{"formula": "rhombohedral Ga₂Al₅As₂Sb₅", "sg": "R3m, No. 160", "case": "neutral arsenic on the gallium site (As_Ga) (next to 4 Sb), 42-atom cell, from the pure elements", "xc": "DFT-LDA", "remark": "doubtful: it includes the strain energy of another functional's geometry", "defect formation enthalpy ΔHf [eV]": 1.40}
{"formula": "orthorhombic SrAg₂GaSn", "sg": "Imm2, No. 44", "case": "neutral silver on the gallium site (Ag_Ga), 25-atom cell, from the pure elements", "xc": "rev-vdW-DF2", "remark": "doubtful: it includes the strain energy of another functional's geometry", "defect formation enthalpy ΔHf [eV]": 0.62}
{"formula": "GeBiTe3", "sg": "P-1", "case": "neutral F interstitial, 30-atom cell, from the pure elements", "xc": "rVV10", "defect formation enthalpy ΔHf [eV]": -2.65}
{"formula": "TaRuCo", "sg": "P63/mmc", "case": "neutral Co vacancy, 36-atom cell, from the pure elements", "xc": "DFT (PBEsol)", "defect formation enthalpy ΔHf [eV]": 0.98}
{"formula": "tetragonal Mg₃Au₂Zn", "sg": "P4/mmm, No. 123", "case": "neutral vacancy on the magnesium sublattice (V_Mg) (next to 4 Au, 6 Mg and 4 Zn), 24-atom cell, from the pure elements", "xc": "DFT (PBEsol)", "remark": "doubtful", "defect formation enthalpy ΔHf [eV]": 1.20}
{"formula": "Au2Ag2SnBi", "sg": "I4mm", "case": "neutral Au-on-Bi antisite, 30-atom cell, from the pure elements", "xc": "hybrid DFT (HSE06)", "remark": "doubtful: it includes the strain energy of another functional's geometry", "defect formation enthalpy ΔHf [eV]": 0.27}
{"formula": "orthorhombic HfSnGe₂O₈", "sg": "Imm2, No. 44", "case": "neutral tin on the germanium site (Sn_Ge) (site 1 of 2), 36-atom cell, from the pure elements", "xc": "rev-vdW-DF2", "remark": "doubtful: it includes the strain energy of another functional's geometry", "defect formation enthalpy ΔHf [eV]": 0.62}
{"formula": "hexagonal CaRh₆Ge₃Sb", "sg": "P6̄m2, No. 187", "case": "neutral boron at an interstitial site (Bᵢ), 33-atom cell, from the pure elements", "xc": "optB88-vdW", "remark": "doubtful: it includes the strain energy of another functional's geometry", "defect formation enthalpy ΔHf [eV]": 1.44}
{"formula": "tetragonal Sr₂Rh₄ZnSn₃", "sg": "P4̄m2, No. 115", "case": "neutral zinc on the tin site (Zn_Sn) (4-fold site), 30-atom cell, from the pure elements", "xc": "DFT (PBEsol)", "defect formation enthalpy ΔHf [eV]": 0.77}
{"formula": "monoclinic AgGa₂Al₅", "sg": "C2/m, No. 12", "case": "neutral silver on the aluminum site (Ag_Al) (site 4 of 4), 32-atom cell, from the pure elements", "xc": "hybrid DFT (HSE06)", "remark": "doubtful: it includes the strain energy of another functional's geometry", "defect formation enthalpy ΔHf [eV]": -0.06}
{"formula": "triclinic In₄GaP₂As₃", "sg": "P1, No. 1", "case": "neutral vacancy on the phosphorus sublattice (V_P) (next to 1 Ga and 3 In), 30-atom cell, from the pure elements", "xc": "DFT-LDA", "remark": "doubtful: it includes the strain energy of another functional's geometry", "defect formation enthalpy ΔHf [eV]": 2.80}
{"formula": "Zn4S2SeTe", "sg": "P-4m2", "case": "neutral Se-on-Te antisite, 32-atom cell, from the pure elements", "xc": "r²SCAN+rVV10", "defect formation enthalpy ΔHf [eV]": -0.78}
{"formula": "tetragonal SrLaRu₂Si₂", "sg": "P4mm, No. 99", "case": "neutral vacancy on the silicon sublattice (V_Si) (site 2 of 2), 24-atom cell, from the pure elements", "xc": "DFT (PBEsol)", "defect formation enthalpy ΔHf [eV]": 3.73}
{"formula": "monoclinic KMgAgS₂", "sg": "P2/c, No. 13", "case": "neutral vacancy on the sulfur sublattice (V_S), 40-atom cell, from the pure elements", "xc": "PET-OMat-S (machine-learned potential)", "defect formation enthalpy ΔHf [eV]": 2.70}
{"formula": "rhombohedral Mg₂Ni₃B", "sg": "R3̄m, No. 166", "case": "neutral boron on the nickel site (B_Ni), 24-atom cell, from the pure elements", "xc": "AM05", "remark": "doubtful: it includes the strain energy of another functional's geometry", "defect formation enthalpy ΔHf [eV]": 1.03}
{"formula": "hexagonal Sc₂CoAl₃", "sg": "P6₃/mmc, No. 194", "case": "neutral vacancy on the scandium sublattice (V_Sc), 36-atom cell, from the pure elements", "xc": "DFT (PBEsol)", "defect formation enthalpy ΔHf [eV]": 2.70}
{"formula": "hexagonal Y₂AuCuSi₂", "sg": "P6̄m2, No. 187", "case": "neutral vacancy on the silicon sublattice (V_Si) (next to 3 Au), 24-atom cell, from the pure elements", "xc": "DFT (PBEsol)", "defect formation enthalpy ΔHf [eV]": 2.00}
{"formula": "orthorhombic Nb₁₂Pd₃In", "sg": "Pmmm, No. 47", "case": "neutral vacancy on the niobium sublattice (V_Nb) (site 4 of 5), 32-atom cell, from the pure elements", "xc": "r²SCAN+SOC", "remark": "doubtful: it includes the strain energy of another functional's geometry", "defect formation enthalpy ΔHf [eV]": 2.41}
{"formula": "Mg3Y3AgCuZn", "sg": "P-6", "case": "neutral Mg-on-Y antisite, 27-atom cell, from the pure elements", "xc": "DFT (r2SCAN)", "defect formation enthalpy ΔHf [eV]": 0.74}
{"formula": "hexagonal IrCu₃", "sg": "P6₃/mmc, No. 194", "case": "neutral vacancy on the iridium sublattice (V_Ir), 24-atom cell, Cu-rich", "xc": "DFT (r2SCAN)", "defect formation enthalpy ΔHf [eV]": 0.92}
{"formula": "rhombohedral Ba₂Pd₆GeAs", "sg": "R3̄m, No. 166", "case": "neutral arsenic on the palladium site (As_Pd), 30-atom cell, from the pure elements", "xc": "hybrid DFT (HSE06)", "remark": "doubtful: it includes the strain energy of another functional's geometry", "defect formation enthalpy ΔHf [eV]": 0.92}
{"formula": "HgZn5Se3Te3", "sg": "Cm", "case": "neutral Se vacancy (next to 2 Hg and 2 Zn), 36-atom cell, from the pure elements", "xc": "DFT (PBEsol)", "defect formation enthalpy ΔHf [eV]": 1.84}
{"formula": "monoclinic Pb₇S₂Se₂Te₃", "sg": "C2/m, No. 12", "case": "neutral selenium on the sulfur site (Se_S), 42-atom cell, from the pure elements", "xc": "PET-OMAD-S (machine-learned potential)", "defect formation enthalpy ΔHf [eV]": 0.01}
{"formula": "rhombohedral Cu₂Ti₃CrS₈", "sg": "R3̄m, No. 166", "case": "neutral chromium on the titanium site (Cr_Ti), 28-atom cell, from the pure elements", "xc": "DFT (r2SCAN)", "remark": "not the ground state", "defect formation enthalpy ΔHf [eV]": 1.44}